DFT results

compound	system	method	remark	distance from the attacked S to the leaving S [Å]	distance from the attacked S to the molecule's O [Å]	distance from the molecule's O to the transferred H [Å]	distance from the leaving S to the transferred H [Å]
glassy GeS2	reaction S-S + H2O → S-OH + H-S of one molecule with one S-S bond, at one 2.06 Å bond picked for a low transition state, with the attacked S bonded to 1 S and 1 Ge, and the leaving S to 1 S and 1 Ge at an angle of 106° to the bond, in the product	r2SCAN+rVV10	a learned potential made the glass	2.89	1.66	4.70	1.35